Computed values

## Ru2ScSiC (Cmcm, No. 63)
r²SCAN results
Drude plasma energy ħΩ_p: 3.32 eV
Fermi velocity vF (rms): 3.40 ×10⁵ m/s
product of resistivity and mean free path: 16.3 ×10⁻¹⁶ Ω m²
lowest free-carrier plasma energy: 3.07 eV
plasma frequency along the direction where it is highest: 3.58 eV
ρλ along the most favorable axis: 14.0 ×10⁻¹⁶ Ω m²

## ordered Mg0.625Zn0.375 (P6_3/mcm, No. 193)
r²SCAN results
Drude plasma energy ħΩ_p: 5.04 eV
Fermi velocity vF (rms): 8.88 ×10⁵ m/s
product of resistivity and mean free path: 18.4 ×10⁻¹⁶ Ω m²
lowest free-carrier plasma energy: 4.93 eV
plasma frequency along the direction where it is highest: 5.25 eV
ρλ along the most favorable axis: 17.0 ×10⁻¹⁶ Ω m²

## Ba5In2 (Ibam)
r²SCAN results
Drude plasma energy ħΩ_p: 0.61 eV
Fermi velocity vF (rms): 1.66 ×10⁵ m/s
product of resistivity and mean free path: 246 ×10⁻¹⁶ Ω m²
lowest free-carrier plasma energy: 0.54 eV
plasma frequency along the direction where it is highest: 0.69 eV
ρλ along the most favorable axis: 208 ×10⁻¹⁶ Ω m²

## CuLaCaGe (F-43m, No. 216)
r²SCAN results
Drude plasma energy ħΩ_p: 2.65 eV
Fermi velocity vF (rms): 4.97 ×10⁵ m/s
product of resistivity and mean free path: 38.1 ×10⁻¹⁶ Ω m²

## GaMg14Y (P-6m2, No. 187)
r²SCAN results
Drude plasma energy ħΩ_p: 4.26 eV
Fermi velocity vF (rms): 5.95 ×10⁵ m/s
product of resistivity and mean free path: 17.7 ×10⁻¹⁶ Ω m²
lowest free-carrier plasma energy: 3.16 eV
plasma frequency along the direction where it is highest: 4.71 eV
ρλ along the most favorable axis: 14.7 ×10⁻¹⁶ Ω m²

## AuPd5Mg2 (Pbam, No. 55)
r²SCAN results
Drude plasma energy ħΩ_p: 4.95 eV
Fermi velocity vF (rms): 4.44 ×10⁵ m/s
product of resistivity and mean free path: 11.0 ×10⁻¹⁶ Ω m²
lowest free-carrier plasma energy: 4.88 eV
plasma frequency along the direction where it is highest: 5.06 eV
ρλ along the most favorable axis: 10.2 ×10⁻¹⁶ Ω m²

## Sn3Fe (Cmce, No. 64)
r²SCAN results
Drude plasma energy ħΩ_p: 4.09 eV
Fermi velocity vF (rms): 6.05 ×10⁵ m/s
product of resistivity and mean free path: 21.7 ×10⁻¹⁶ Ω m²
lowest free-carrier plasma energy: 3.86 eV
plasma frequency along the direction where it is highest: 4.25 eV
ρλ along the most favorable axis: 19.6 ×10⁻¹⁶ Ω m²

## RhZrSi (Pnma, No. 62)
r²SCAN results
Drude plasma energy ħΩ_p: 2.99 eV
Fermi velocity vF (rms): 3.04 ×10⁵ m/s
product of resistivity and mean free path: 17.3 ×10⁻¹⁶ Ω m²
lowest free-carrier plasma energy: 2.52 eV
plasma frequency along the direction where it is highest: 3.33 eV
ρλ along the most favorable axis: 14.7 ×10⁻¹⁶ Ω m²

## IrRu3 (P6_3/mmc, No. 194)
r²SCAN results
Drude plasma energy ħΩ_p: 8.12 eV
Fermi velocity vF (rms): 6.72 ×10⁵ m/s
product of resistivity and mean free path: 5.20 ×10⁻¹⁶ Ω m²
lowest free-carrier plasma energy: 7.88 eV
plasma frequency along the direction where it is highest: 8.58 eV
ρλ along the most favorable axis: 4.45 ×10⁻¹⁶ Ω m²

## La4As2Cl3 (P-3m1, No. 164)
r²SCAN+rVV10 results
Drude plasma energy ħΩ_p: 2.96 eV
Fermi velocity vF (rms): 4.50 ×10⁵ m/s
product of resistivity and mean free path: 26.7 ×10⁻¹⁶ Ω m²
lowest free-carrier plasma energy: 0.28 eV
plasma frequency along the direction where it is highest: 3.62 eV
ρλ along the most favorable axis: 17.9 ×10⁻¹⁶ Ω m²

## GaTi3H (Pm-3m, No. 221)
r²SCAN results
Drude plasma energy ħΩ_p: 2.67 eV
Fermi velocity vF (rms): 2.15 ×10⁵ m/s
product of resistivity and mean free path: 16.4 ×10⁻¹⁶ Ω m²

## CoCrP2 (Pmc2_1, No. 26)
r²SCAN results
Drude plasma energy ħΩ_p: 1.98 eV
Fermi velocity vF (rms): 2.23 ×10⁵ m/s
product of resistivity and mean free path: 30.6 ×10⁻¹⁶ Ω m²
lowest free-carrier plasma energy: 1.53 eV
plasma frequency along the direction where it is highest: 2.51 eV
ρλ along the most favorable axis: 21.1 ×10⁻¹⁶ Ω m²

## Ru2TaGe (I4/mmm)
r²SCAN results
Drude plasma energy ħΩ_p: 4.33 eV
Fermi velocity vF (rms): 5.63 ×10⁵ m/s
product of resistivity and mean free path: 15.0 ×10⁻¹⁶ Ω m²
lowest free-carrier plasma energy: 2.11 eV
plasma frequency along the direction where it is highest: 6.88 eV
ρλ along the most favorable axis: 5.91 ×10⁻¹⁶ Ω m²

## Ta6Mo2Rh (C2/m)
r²SCAN results
Drude plasma energy ħΩ_p: 4.27 eV
Fermi velocity vF (rms): 5.61 ×10⁵ m/s
product of resistivity and mean free path: 16.2 ×10⁻¹⁶ Ω m²
lowest free-carrier plasma energy: 3.66 eV
plasma frequency along the direction where it is highest: 4.94 eV
ρλ along the most favorable axis: 13.0 ×10⁻¹⁶ Ω m²

## AlZn3Ca2 (Cm, No. 8)
r²SCAN results
Drude plasma energy ħΩ_p: 4.23 eV
Fermi velocity vF (rms): 6.31 ×10⁵ m/s
product of resistivity and mean free path: 18.8 ×10⁻¹⁶ Ω m²
lowest free-carrier plasma energy: 3.23 eV
plasma frequency along the direction where it is highest: 4.82 eV
ρλ along the most favorable axis: 14.6 ×10⁻¹⁶ Ω m²

## VSn4 (Im-3m)
r²SCAN results
Drude plasma energy ħΩ_p: 3.69 eV
Fermi velocity vF (rms): 5.31 ×10⁵ m/s
product of resistivity and mean free path: 22.6 ×10⁻¹⁶ Ω m²

## Pd4NbTi (Pmmm, No. 47)
r²SCAN results
Drude plasma energy ħΩ_p: 4.70 eV
Fermi velocity vF (rms): 4.39 ×10⁵ m/s
product of resistivity and mean free path: 10.5 ×10⁻¹⁶ Ω m²
lowest free-carrier plasma energy: 3.25 eV
plasma frequency along the direction where it is highest: 5.29 eV
ρλ along the most favorable axis: 8.18 ×10⁻¹⁶ Ω m²

## Nb2Ga3 (Fdd2)
r²SCAN results
Drude plasma energy ħΩ_p: 3.54 eV
Fermi velocity vF (rms): 4.09 ×10⁵ m/s
product of resistivity and mean free path: 16.5 ×10⁻¹⁶ Ω m²
lowest free-carrier plasma energy: 3.43 eV
plasma frequency along the direction where it is highest: 3.72 eV
ρλ along the most favorable axis: 15.2 ×10⁻¹⁶ Ω m²

## Ga2In3Ba8 (Cmmm, No. 65)
r²SCAN results
Drude plasma energy ħΩ_p: 1.56 eV
Fermi velocity vF (rms): 2.30 ×10⁵ m/s
product of resistivity and mean free path: 49.6 ×10⁻¹⁶ Ω m²
lowest free-carrier plasma energy: 1.54 eV
plasma frequency along the direction where it is highest: 1.62 eV
ρλ along the most favorable axis: 44.2 ×10⁻¹⁶ Ω m²

## Pb3Sc5 (P6_3/mcm, No. 193)
r²SCAN results
Drude plasma energy ħΩ_p: 1.52 eV
Fermi velocity vF (rms): 1.94 ×10⁵ m/s
product of resistivity and mean free path: 43.5 ×10⁻¹⁶ Ω m²
lowest free-carrier plasma energy: 1.47 eV
plasma frequency along the direction where it is highest: 1.61 eV
ρλ along the most favorable axis: 36.6 ×10⁻¹⁶ Ω m²

## Au2RhMn (I-4m2, No. 119)
r²SCAN results
Drude plasma energy ħΩ_p: 3.64 eV
Fermi velocity vF (rms): 3.74 ×10⁵ m/s
product of resistivity and mean free path: 14.7 ×10⁻¹⁶ Ω m²
lowest free-carrier plasma energy: 2.99 eV
plasma frequency along the direction where it is highest: 3.93 eV
ρλ along the most favorable axis: 13.1 ×10⁻¹⁶ Ω m²

## Al2CuY (Cmcm, No. 63)
r²SCAN results
Drude plasma energy ħΩ_p: 5.22 eV
Fermi velocity vF (rms): 6.39 ×10⁵ m/s
product of resistivity and mean free path: 12.0 ×10⁻¹⁶ Ω m²
lowest free-carrier plasma energy: 4.34 eV
plasma frequency along the direction where it is highest: 5.89 eV
ρλ along the most favorable axis: 9.32 ×10⁻¹⁶ Ω m²

## Hf2Nb4In3C3 (C2/c)
r²SCAN results
Drude plasma energy ħΩ_p: 3.00 eV
Fermi velocity vF (rms): 4.16 ×10⁵ m/s
product of resistivity and mean free path: 25.1 ×10⁻¹⁶ Ω m²
lowest free-carrier plasma energy: 2.13 eV
plasma frequency along the direction where it is highest: 3.36 eV
ρλ along the most favorable axis: 20.7 ×10⁻¹⁶ Ω m²

## CuZr8 (I4/mmm, No. 139)
r²SCAN results
Drude plasma energy ħΩ_p: 2.90 eV
Fermi velocity vF (rms): 2.36 ×10⁵ m/s
product of resistivity and mean free path: 15.3 ×10⁻¹⁶ Ω m²
lowest free-carrier plasma energy: 2.81 eV
plasma frequency along the direction where it is highest: 3.06 eV
ρλ along the most favorable axis: 13.3 ×10⁻¹⁶ Ω m²

## Ga7Co5Y (Imm2, No. 44)
r²SCAN results
Drude plasma energy ħΩ_p: 3.36 eV
Fermi velocity vF (rms): 3.76 ×10⁵ m/s
product of resistivity and mean free path: 19.4 ×10⁻¹⁶ Ω m²
lowest free-carrier plasma energy: 2.89 eV
plasma frequency along the direction where it is highest: 3.86 eV
ρλ along the most favorable axis: 15.3 ×10⁻¹⁶ Ω m²

## InAg3Sr4 (Pmm2, No. 25)
r²SCAN results
Drude plasma energy ħΩ_p: 3.06 eV
Fermi velocity vF (rms): 4.06 ×10⁵ m/s
product of resistivity and mean free path: 24.4 ×10⁻¹⁶ Ω m²
lowest free-carrier plasma energy: 2.46 eV
plasma frequency along the direction where it is highest: 3.53 eV
ρλ along the most favorable axis: 19.5 ×10⁻¹⁶ Ω m²

## BiTaTi (P4/nmm, No. 129)
r²SCAN+rVV10 results
Drude plasma energy ħΩ_p: 4.66 eV
Fermi velocity vF (rms): 4.77 ×10⁵ m/s
product of resistivity and mean free path: 11.4 ×10⁻¹⁶ Ω m²
lowest free-carrier plasma energy: 1.26 eV
plasma frequency along the direction where it is highest: 5.64 eV
ρλ along the most favorable axis: 7.79 ×10⁻¹⁶ Ω m²

## Zr6IrAs2 (P-62m)
r²SCAN results
Drude plasma energy ħΩ_p: 3.36 eV
Fermi velocity vF (rms): 3.37 ×10⁵ m/s
product of resistivity and mean free path: 15.3 ×10⁻¹⁶ Ω m²
lowest free-carrier plasma energy: 2.43 eV
plasma frequency along the direction where it is highest: 4.70 eV
ρλ along the most favorable axis: 8.12 ×10⁻¹⁶ Ω m²

## Ga4PtPdSr2 (Amm2, No. 38)
r²SCAN results
Drude plasma energy ħΩ_p: 4.25 eV
Fermi velocity vF (rms): 5.85 ×10⁵ m/s
product of resistivity and mean free path: 17.1 ×10⁻¹⁶ Ω m²
lowest free-carrier plasma energy: 3.77 eV
plasma frequency along the direction where it is highest: 4.69 eV
ρλ along the most favorable axis: 13.9 ×10⁻¹⁶ Ω m²

## NiRh3 (I4/mmm)
r²SCAN results
Drude plasma energy ħΩ_p: 6.32 eV
Fermi velocity vF (rms): 4.41 ×10⁵ m/s
product of resistivity and mean free path: 5.97 ×10⁻¹⁶ Ω m²
lowest free-carrier plasma energy: 5.55 eV
plasma frequency along the direction where it is highest: 6.68 eV
ρλ along the most favorable axis: 5.60 ×10⁻¹⁶ Ω m²

## Ca2MgAg (P4/mmm)
r²SCAN results
Drude plasma energy ħΩ_p: 5.58 eV
Fermi velocity vF (rms): 6.52 ×10⁵ m/s
product of resistivity and mean free path: 11.3 ×10⁻¹⁶ Ω m²
lowest free-carrier plasma energy: 5.33 eV
plasma frequency along the direction where it is highest: 5.70 eV
ρλ along the most favorable axis: 11.1 ×10⁻¹⁶ Ω m²

## Ag5Au7 (C2/m)
r²SCAN results
Drude plasma energy ħΩ_p: 7.31 eV
Fermi velocity vF (rms): 11.9 ×10⁵ m/s
product of resistivity and mean free path: 11.4 ×10⁻¹⁶ Ω m²
lowest free-carrier plasma energy: 7.01 eV
plasma frequency along the direction where it is highest: 7.78 eV
ρλ along the most favorable axis: 10.4 ×10⁻¹⁶ Ω m²